Simulation summary

Formula  Symmetry  Case  Functional  Density of states N(E) averaged over approximately EF ± 0.2 eV [states/eV per atom]
Zr3TiAs4  P3m1  (11-20) surface, 7.5 Å film  DFT (PBEsol)  0.681